DFT results

1. Sc6SiTe2 in No. 62: r2SCAN average Bader charge of Sc 0.97 e, average Bader charge of Si -2.57 e, average Bader charge of Te -1.64 e
2. TmPd2Sn in Fm-3m: r2SCAN imaginary part of the interband dielectric function at 0.5 eV 36, imaginary part of the interband dielectric function at 0.75 eV 35, imaginary part of the interband dielectric function at 1 eV 22, imaginary part of the interband dielectric function at 1.25 eV 12, imaginary part of the interband dielectric function at 1.5 eV 32, imaginary part of the interband dielectric function at 2 eV 14
3. B12H12Zn in No. 2: r2SCAN+rVV10 E above hull 0.0 meV per atom, crystal binding energy relative to isolated atoms 4.38 eV/atom, theoretical density 1.52 g/cc
4. CaLaMgNbO6 in No. 8: r2SCAN elastic tensor component C11 254 GPa, elastic tensor component C12 85.0 GPa, elastic tensor component C13 105 GPa, elastic tensor component C22 267 GPa, elastic tensor component C23 91.3 GPa, elastic tensor component C33 290 GPa
5. C6Cs2FeN6Ni in No. 225: r2SCAN effective mass of electrons 4.60 mₑ
6. Mg2Sc3Zr2 in No. 65: r2SCAN (remark: metallic, and in good metals electrons carry most of the heat) Pugh ratio (K/G) 1.88, longitudinal sound velocity 5.22 km/s, shear wave velocity 2.92 km/s, average speed of sound 3.25 km/s, Debye temperature θD 336 K, minimum lattice thermal conductivity 0.74 W/(m·K)
7. La5Sb2NSe in P4/mmm, 121Sb Mössbauer spectrum: r2SCAN+rVV10 Sb Mössbauer isomer shift with respect to InSb 1.51 mm/s, nuclear quadrupole coupling constant of antimony 0.17 mm/s, zz component of the Sb electric-field-gradient tensor in its principal axis system -0.39 ×10²¹ V/m², ηQ(Sb) 0.00
8. C16H12Cl3NO3 in No. 2: r2SCAN+rVV10 shifted to the HSE06 gap zero-frequency electronic refractive index 1.76, high-frequency dielectric constant 3.09, index of refraction n for 589 nm light 1.81, long-wavelength birefringence 0.250, birefringence at 589 nm 0.301, constringence 19